First-principles data

Task: estimate the rev-vdW-DF2 on r²SCAN+rVV10 geometries result for the reaction Si-O + HF → Si-F + H-O of one molecule with one Si-O bond in CaMgSi2O6 in the amorphous state (for one representative 1.65 Å Si–O bond, attacked Si coordinated by 4 O, leaving O by 2 Si, Si–O–Si angle 121°) (remark: not checked against measurements; a learned potential made the glass; other bonds change too; the search is unsure in glasses with a metal).
Answer: energy of the molecule beside the bond before it reacts (relative to the free gas and the empty glass) -0.63 eV

Q: What does PW6B95-D3(BJ)//ωB97X-D3(BJ) give for the entrance-channel complex of the protolysis In(CH3)3(g) + CH3C(O)OH(g) → In(CH3C(O)O)(CH3)2(g) + CH4(g) (2S+1 = 1) (remark: not checked against measurements)?
A: The enthalpy at 298 K relative to the separated reactants is -47.4 kJ/mol.

Q: What does r²SCAN give for TaAl3 (I4/mmm) (D022 structure, in tension along [100], other stresses relaxed) (remark: past the first instability in r2SCAN)?
A: The lowest phonon frequency (over a small supercell's wavevectors without the translations, negative if imaginary, at 13.8% tensile strain) is -0.68 THz.

Q: What does RPBE//rev-vdW-DF2 give for the reaction Ni(iPr-amd)2(g) + SiH3Cl(g) → NiSi(s) + 2 CH3CH(CH3)NCHCH3(g) + 4/3 CH3CCH(g) + 2 HCN(g) + 10/3 H2(g) + HCl(g) (iPr-amd: N,N'-diisopropylacetamidinate) (remark: this method missed its lab check, putting depositions too far uphill)?
A: The electronic reaction energy is 4.71 eV, the reaction free energy with each gas at 1 bar (200 °C) is -1.88 eV, the reaction free energy with each gas at 1 bar (300 °C) is -3.05 eV and the reaction free energy with each gas at 1 bar (400 °C) is -4.21 eV.